DFT results

| Crystal | Symmetry | System | Functional | Remark | Result |
|---|---|---|---|---|---|
| beta-Si3N4 | - | B_{Si}-Ge_{Si}, charge 0, spin 1/2, about Cs symmetry, nucleus: N with 1 B at 1.58 Å and 2 Si at 1.73 Å, 2.59 Å from the atom with the most spin, mean of 2 alike | HSE | - | ¹⁴N isotropic hyperfine coupling constant 3.23 MHz; dipolar hyperfine coupling T of ¹⁴N (A∥ = A_iso + 2T) 1.71 MHz; ¹⁴N nuclear quadrupole coupling constant -2.56 MHz; asymmetry parameter of the electric-field-gradient (EFG) tensor 0.40; Voronoi spin population of the atom 0.027 electrons; local s-channel spin population (PAW-sphere projection) 0.002 electrons |
| wurtzite GaN | - | Al_{Ga}-Ca_{Ga}, charge 0, spin 1/2, about C1 symmetry, nucleus: N with 4 Ga at 1.92 to 1.96 Å, 2.89 Å from the atom with the most spin | PBEsol on HSE06 geometries | - | ¹⁴N isotropic hyperfine coupling constant 2.00 MHz; dipolar hyperfine coupling T of ¹⁴N (A∥ = A_iso + 2T) 3.20 MHz; ¹⁴N nuclear quadrupole coupling constant 0.29 MHz; Voronoi spin population of the atom 0.060 electrons |
| wurtzite AlN | P63mc | Si_{Al}-Zn_{Al}, charge +1, spin 1/2, about C1 symmetry, nucleus: N with 3 Al at 1.90 to 1.91 Å and 1 Zn at 2.22 Å, with the most spin | DD-PBE0 on HSE06 geometries | - | ¹⁴N isotropic hyperfine coupling constant 17.1 MHz; dipolar hyperfine coupling T of ¹⁴N (A∥ = A_iso + 2T) 29.4 MHz; ¹⁴N nuclear quadrupole coupling constant 5.36 MHz; Voronoi spin population of the atom 0.614 electrons |
| h-BN | - | Al_{B}-v_{N}, at the measured lattice, charge 0, spin 1/2, about C2 symmetry, nucleus: N with 3 B at 1.43 to 1.47 Å, 1.43 Å from the atom with the most spin, mean of 2 alike | r2SCAN on HSE06 geometries | in a test radical the isotropic part was over 25% off the all-electron value | ¹⁴N isotropic hyperfine coupling constant 16.8 MHz; dipolar hyperfine coupling T of ¹⁴N (A∥ = A_iso + 2T) 2.43 MHz |
| monoclinic HfO2 | - | Ca_{Hf}-N_{O}, charge 0, spin 1/2, on the O site with 3 Hf at a mean 2.08 Å, about C1 symmetry, nucleus: N with 1 O at 1.37 Å, 2 Hf at 2.28 to 2.40 Å and 1 Ca at 2.43 Å, part of the defect and with the most spin | r2SCAN on HSE06 geometries | in a test radical the isotropic part was over 25% off the all-electron value | ¹⁴N isotropic hyperfine coupling constant 49.8 MHz; dipolar hyperfine coupling T of ¹⁴N (A∥ = A_iso + 2T) 37.0 MHz |
| Si2N2O | Cmc21 | N_{O}-N_{O}, charge -1, spin 1/2, about Cs symmetry, nucleus: N with 3 Si at 1.72 to 1.73 Å, 2.65 Å from the atom with the most spin, mean of 2 alike | DD-PBE0 on HSE06 geometries | this charge is never the stable one | ¹⁴N isotropic hyperfine coupling constant 8.88 MHz; dipolar hyperfine coupling T of ¹⁴N (A∥ = A_iso + 2T) 2.68 MHz; ¹⁴N nuclear quadrupole coupling constant -1.99 MHz; Voronoi spin population of the atom 0.045 electrons |